Calculated properties

* O3-type sodium titanium disulfide, (11-20) slab, 10.4 Å thin film: hybrid DFT (HSE06) density of states within about 0.2 eV of the Fermi level 0.173 states/eV per atom
* Ti₃Ru₂Au (P4/mmm): PET-OMat-S (machine-learned potential) energy of formation -0.59 eV per atom
* UAs₂ (uranium diarsenide) (Pnma), (0 1 0) slab, 7.6 Å thin film: CHGNet 0.3.0 (machine-learned potential) surface energy 0.77 J/m²
* Sr₂ScO₃Cl (P4/nmm): DFT (r2SCAN) energy of formation -3.35 eV per atom
* ZnIn₂Se₄ (zinc indium selenide) (P-42m), v_Se (q = 0), relative to the pure elements, supercell of 28 atoms: r2SCAN+D3(BJ)-ATM defect formation energy 2.33 eV
* LaPdGeN (P4/nmm), (1 0 0) slab, 3.9 Å thin film: DFT (PBEsol) work function 2.94 eV
* Ru₂Rh₂Co₅Pt (C2/m): MACE-MPA-0 (machine-learned potential) bulk modulus 235 GPa
* Zr3Pt4Si4 (C2/m), Bi substituting for Si (next to 6 Pt and 3 Zr), 1 in 12: SOGGA density of states within about 0.4 eV of the Fermi level 0.394 states/eV per atom
* NaO4I (C2/c): DFT (r2SCAN) lattice constant a 7.496 Å, lattice constant b 11.76 Å, lattice constant c 5.302 Å, density 4.296 g/cm³, mean distance to the nearest neighbour 1.899 Å, β of the conventional cell 135.0 ° [measured: NaO4I (tetragonal, I41/a): density 4.12 g/cm³ (single crystal)]
* Y₂Cr₂CSi₂ (C2/m), (1 0 0) slab, 12.8 Å thin film: r2SCAN+rVV10 (remark: doubtful: it includes the strain energy of another functional's geometry) surface energy 2.06 J/m²
* Ti5MnRh4 (P4/mmm), (101) surface, 5.8 Å film: DFT (r2SCAN) surface energy 2.61 J/m²
* GaSiO₃ (P-31m), (11-20) slab, 4.7 Å thin film: TASK (remark: doubtful: the cells may differ in a second way, such as a distortion that only some of them made, so their differences needn't come from the stated change) ionization potential 7.28 eV
* CaBiS₂Cl (C2/m), (1 0 0) slab, 19.7 Å thin film: DFT (PBEsol) surface energy 0.41 J/m²
* Nb₂MoGa₂ (P4/mbm), (1 0 0) slab, 13.5 Å thin film: r2SCAN+SOC work function 4.30 eV
* VCuGa2 (P4/mmm), neutral V-on-Ga antisite, 32-atom cell, from the pure elements: DFT (r2SCAN) defect formation energy 0.51 eV
* Fe₄Co₂SnSi (P-4m2): r2SCAN+rVV10 density of states within about 0.4 eV of the Fermi level 0.615 states/eV per atom, spin polarisation near the Fermi level -37.18 %, largest spin moment on one atom 2.947 μB
* Co₃CuAl₂ (P4mm): MS0 density of states within about 0.4 eV of the Fermi level 0.624 states/eV per atom, spin polarisation near the Fermi level -37.32 %, largest spin moment on one atom 1.482 μB
* Li₂SrAsH (Cmcm), (1 0 0) slab, 6.3 Å thin film: r2SCAN+SOC (remark: doubtful: it includes the strain energy of another functional's geometry) surface energy 0.74 J/m²
* CoNi₂Cu (R-3m), (11-20) slab, 6.2 Å thin film: hybrid DFT (HSE06) (remark: doubtful: it includes the strain energy of another functional's geometry) surface energy 1.39 J/m²
* Ag₂Al₆AsP₃Te₄ (Fmm2): TPSS (remark: doubtful: it includes the strain energy of another functional's geometry) energy of mixing from AgAl3As2Te2 and AgAl3P2Te2 in the P-4m2 structure 0.946 meV/atom
* MgIn₂ (Cm), (0 1 0) slab, 6.7 Å thin film: DFT (r2SCAN) theoretical band gap 0.00 eV
* InGeGaTe₃ (P3m1): MS1 density of states within about 0.2 eV of the Fermi level 0.408 states/eV per atom
* CsGeO₆I (P312), Iᵢ (q = 0), relative to the pure elements, supercell of 27 atoms: hybrid DFT (HSE06) (remark: doubtful: it includes the strain energy of another functional's geometry) defect formation energy 3.10 eV
* RuRh (P-3m1), (10-11) slab, 9.0 Å thin film: r2SCAN+SOC (remark: doubtful: it includes the strain energy of another functional's geometry) surface energy 3.13 J/m²
* AlGa₅P₄As₂ (Cm): hybrid DFT (HSE06) theoretical band gap 1.96 eV
* ZrFeNi₄ (F-43m): DFT (r2SCAN) density of states within about 0.4 eV of the Fermi level 0.888 states/eV per atom, spin polarisation near the Fermi level -57.30 %, largest spin moment on one atom 3.192 μB
* Li₃LaAt₆ (C2), v_Li (q = 0) (site 2 of 3), relative to the pure elements, supercell of 30 atoms: optPBE-vdW (remark: doubtful: it includes the strain energy of another functional's geometry) defect formation energy 2.89 eV
* CuAu-type NbIr: DFT (r2SCAN) density of states within about 0.4 eV of the Fermi level 0.789 states/eV per atom
* BaCaCdPAs (Cmc2₁), (1 1 0) slab, 12.7 Å thin film: DFT (r2SCAN) ionization potential 3.02 eV
* FePt4 (I4/m), (110) surface, 13.0 Å film: HISS theoretical band gap 0.00 eV
* ordered GaTe₀.₅S₀.₅, Zn_Ga (next to 1 Ga and 3 Te) in a sheet, 1 out of 18: DFT (PBEsol) substitution energy 0.46 eV
* MnBSi (P21/m), (010) surface, 7.1 Å film: DFT (r2SCAN) (remark: doubtful) work function 4.57 eV